With PBEsol, we obtain for ordered Ti₀.₅Zr₀.₅O₂ [C2/m, #12] ([001] axis strained uniaxially by +1.5%) (remark: doubtful) a me* of 3.55 m_0.
Calculations on La₃Cu₃Sb₄ [I4̄3d, #220] with PBEsol yield a median energy of optical excitations of 2.087 eV.